First-principles data

Within HSE06 ΔSCF on r²SCAN geometries, a hydroxyl's O at interstitial H (charge +1) in amorphous phase of In-Ga-Zn-O with 1:3:6 cation stoichiometry (remark: a learned potential made the glass; without the cell's charged background, about 0.2 eV higher per unit of positive charge; some sites aren't minima in HSE06; some sites include a lasting rearrangement of the glass) is found to have an O 1s core-level shift (CLS) averaged over 31 sites and referenced to the mean O binding energy in the defect-free film of 1.47 eV, an O 1s core-level shift (CLS) from the mean O 1s BE of the defect-free film, minimum across 31 sites of 0.47 eV, an O 1s binding energy minus its mean over O atoms in the defect-free film, highest of 31 sites of 2.64 eV, a relative O 1s binding energy (O mean in the defect-free film set to zero), mean across the 7 sites with 1 Ga + 1 Zn coordination of 1.54 eV, a relative O 1s binding energy (O mean in the defect-free film set to zero), mean across the 3 sites with 1 Ga + 2 Zn coordination of 1.78 eV and a relative O 1s binding energy (O mean in the defect-free film set to zero), mean across the 3 sites with 1 In + 1 Zn coordination of 1.01 eV.
Within r²SCAN ΔSCF, As on Ga's site next to O on As's site in zinc-blende GaAs (F-43m) (charge -1, atom: O with 2 Ga at 1.89 Å, part of the defect) (remark: such values missed their lab check; one k-point can split like atoms by about 0.3 eV) is found to have an O 1s XPS chemical shift vs. O on the As site (q = +1) of -1.51 eV, an initial-state O 1s binding-energy shift with respect to the O_As defect with charge +1 of -1.56 eV and a core-hole screening contribution to the O 1s binding-energy shift with respect to substitutional O_As with charge +1 of 0.05 eV.
An O atom (neighbours Ga at 1.84 Å (which has 4 O), Ga at 1.88 Å (4 O), In at 2.26 Å (6 O); 3.8 Å from the defect) at an O vacancy holding one H (charge +1; as H on metal; the missing O was bonded to 3 Ga; nearest metals Ga at 1.5 Å, Ga at 1.9 Å, Ga at 3.4 Å, Ga at 3.6 Å and Ga at 3.6 Å) in In-Ga-O in the amorphous phase (In:Ga at. ratio 1:5) was studied in HSE06 ΔSCF on r²SCAN geometries (remark: not checked against measurements; a learned potential made the glass; includes a lasting rearrangement of the glass; without the cell's charged background, about 0.2 eV higher per unit of positive charge), where its O 1s core-level binding energy shift relative to the O average in the defect-free film equals 0.27 eV.
Ge_{Zr}-Sr_{Zr} in monoclinic zirconia (charge -2, atom: O with 1 Ge at 1.81 Å, 1 Zr at 2.10 Å and 1 Sr at 2.39 Å, 1.8 Å from the defect) was studied in HSE06 ΔSCF on r²SCAN geometries (remark: such values missed their lab check), where its O 1s core-level shift relative to the same site in the perfect crystal equals -0.58 eV and its O 1s core-level shift with respect to the site-averaged pristine bulk value equals -0.83 eV.
An O atom (bonded to P of the surface; accepting an H bond from O) of reacted H2O2 (split into O (on P) and H2O (on In)) on clean InP(110) (surface coverage 0.68 nm⁻²) was studied in HSE06 ΔSCF on r²SCAN+rVV10 geometries (remark: not checked against measurements; other products may be lower), where its ΔE_B(O 1s) relative to gas-phase H2O2 (O bonded to H and O) equals -6.37 eV.
Within HSE06 ΔSCF on r²SCAN+rVV10 geometries, an O atom (bonded to C) of intact adsorbed Co(CO)3(NO) on hydroxylated monoclinic HfO2(-111), with 2.3 terminal OH and 2.3 bridging OH per nm² (coverage 0.76 per nm²) (remark: not checked against measurements; a bond of the surface opens) is found to have an O 1s XPS chemical shift referenced to the O atom bonded to C in the free Co(CO)3(NO) molecule of -1.59 eV.
Within LAK ΔSCF on r²SCAN geometries, an O atom (of a hydroxyl; neighbours Zn at 2.01 Å (which has 4 O), Zn at 2.03 Å (3 O), Zn at 2.06 Å (4 O); H at 0.980 Å; 0.98 Å from the defect) at interstitial H (charge -1; as a hydroxyl; nearest metals Zn at 2.4 Å, Zn at 2.5 Å, Zn at 2.5 Å, Zn at 2.6 Å and Ga at 2.8 Å) in Ga-Zn-O in the amorphous phase (Ga:Zn at. ratio 1:5) (remark: a learned potential made the glass; metals trap two of the electrons, and in HSE06 such forms are almost never as stable as charge +1; includes a lasting rearrangement of the glass; without the cell's charged background, about 0.2 eV higher per unit of positive charge) is found to have an O 1s core-level binding energy shift relative to the O average in the defect-free film of 1.52 eV.
An O atom (neighbours Ga at 1.81 Å (which has 3 O), Ga at 1.85 Å (4 O), Zn at 1.92 Å (3 O); 2.54 Å from the defect) at an O vacancy (charge 0; the missing O was bonded to 3 Ga and 1 Zn; nearest metals Ga at 1.6 Å, Ga at 1.7 Å, Ga at 2.1 Å, Zn at 2.4 Å and Ga at 3.1 Å) in Ga-Zn-O in the amorphous phase (Ga:Zn at. ratio 1:2) was studied in HSE06 ΔSCF on r²SCAN geometries (remark: not checked against measurements; a learned potential made the glass), where its O 1s core-level binding energy shift relative to the O average in the defect-free film equals 0.94 eV.
An O atom (of a hydroxyl; neighbours In at 2.18 Å (which has 5 O), In at 2.18 Å (6 O); H at 0.968 Å; 0.97 Å from the defect) at interstitial H (charge -1; as a hydroxyl; nearest metals In at 2.5 Å, In at 2.6 Å, In at 2.7 Å, Ga at 2.8 Å and Ga at 3.1 Å) in In-Ga-O in the amorphous phase (In:Ga at. ratio 2:1) was studied in LAK ΔSCF on r²SCAN geometries (remark: a learned potential made the glass; metals trap two of the electrons, and in HSE06 such forms are almost never as stable as charge +1; includes a lasting rearrangement of the glass; without the cell's charged background, about 0.2 eV higher per unit of positive charge), where its O 1s core-level binding energy shift relative to the O average in the defect-free film equals 1.59 eV.
An O atom (bonded to 2 Si at 1.74 to 1.75 Å and 1 Al at 2.05 Å; 3.2 Å from the defect's centre; 0.1 Å into the amorphous Al2O3 from the interface) at an O vacancy (charge +2; 2.8 Å into the amorphous Al2O3 from the interface) in a stack of Si(001) with an overlayer of Al2O3 was studied in r²SCAN ΔSCF on HSE06 geometries (remark: atoms' shifts narrowly missed their lab check; one small model of the interface; includes a wider rearrangement of the stack; not converged with the cell's size), where its O 1s chemical shift relative to the same atom in the absence of the defect equals 1.47 eV.
Within r²SCAN ΔSCF on HSE06 geometries, an O atom (bonded to 1 H at 0.97 Å, 1 Zn at 2.01 Å and 1 Sn at 2.02 Å; bonded to the added H and Sn; 1.5 Å into the amorphous InGa3Zn2O8 from the interface) at Sn on Ga's site with added H (charge +2; 0.6 Å into the amorphous InGa3Zn2O8 from the interface) in a stack of amorphous Al2O3 on amorphous InGa3Zn2O8 (remark: atoms' shifts narrowly missed their lab check; one small model of the interface; includes a wider rearrangement of the stack; an unsure alignment) is found to have an O 1s core-level shift with respect to the mean binding energy in the interior of a-InGa3Zn2O8 without the defect of 1.08 eV.
Within r²SCAN ΔSCF on HSE06 geometries, an O atom (bonded to 2 Si at 1.65 to 1.66 Å with an angle of 131°; 0.7 Å from the defect's centre; 3.3 Å into the amorphous Si2N2O from the interface) at an N vacancy (charge 0; spin moment 1 μB; 2.7 Å into the amorphous Si2N2O from the interface) in a stack of Si(001) with an overlayer of Si2N2O (remark: atoms' shifts narrowly missed their lab check; one small model of the interface; the mean of any spin-split line; atoms move off their sites) is found to have an O 1s core-level shift with respect to the mean binding energy in the interior of a-Si2N2O without the defect of 0.03 eV.
An O atom (neighbours In at 2.07 Å (which has 5 O), In at 2.19 Å (5 O), In at 2.24 Å (5 O), In at 2.46 Å (6 O); 2.88 Å from the defect) at an O vacancy holding one H (charge +1; as H on metal; the missing O was bonded to 4 In; nearest metals In at 2.2 Å, In at 2.3 Å, In at 2.3 Å, In at 2.6 Å and In at 3.9 Å) in In2O3 in the amorphous state was studied in r²SCAN ΔSCF (remark: not checked against measurements; a learned potential made the glass; without the cell's charged background, about 0.2 eV higher per unit of positive charge), where its O 1s core-level binding energy shift relative to the O average in the defect-free film equals 0.32 eV.
An O atom (bonded to H and P; one of 2 alike) of intact adsorbed BuPO3H2 on bare Ru(0001) (coverage 0.63 per nm²) was studied in RPBE ΔSCF on r²SCAN+rVV10 geometries (remark: not checked against measurements), where its core-level O 1s binding-energy shift (relative to O bonded to H and P in gaseous BuPO3H2, after adding the adsorbate-free surface's work function) equals -1.56 eV.
An O atom (of a hydroxyl; neighbours Ga at 1.85 Å (which has 4 O), In at 2.25 Å (4 O); H at 0.973 Å; 0.97 Å from the defect) at interstitial H (charge -1; as a hydroxyl; nearest metals Ga at 2.5 Å, Ga at 2.6 Å, In at 2.7 Å, In at 3.2 Å and Ga at 3.2 Å) in In-Ga-O in the amorphous phase (In:Ga at. ratio 1:2) was studied in HSE06 ΔSCF on r²SCAN geometries (remark: a learned potential made the glass; metals trap two of the electrons, and in HSE06 such forms are almost never as stable as charge +1; without the cell's charged background, about 0.2 eV higher per unit of positive charge), where its O 1s core-level binding energy shift relative to the O average in the defect-free film equals 0.91 eV.
An O atom (bonded to 1 H at 1.04 Å and 2 Si at 1.74 to 1.79 Å; bonded to the added H; 0.4 Å into the amorphous SiO2 from the interface) at interstitial H (charge +1; 1.3 Å into the amorphous SiO2 from the interface) in a stack of SiO2 on 4H-SiC(1-100) was studied in PBEsol ΔSCF on HSE06 geometries (remark: atoms' shifts narrowly missed their lab check; one small model of the interface), where its O 1s core-level shift with respect to the mean binding energy in the interior of a-SiO2 without the defect equals 2.00 eV, its initial-state contribution to the O 1s core-level shift relative to the mean line position inside defect-free amorphous SiO2 equals 2.60 eV and its ΔBE(O 1s), final-state component, w.r.t. avg. BE inside defect-free a-SiO2 equals -0.60 eV.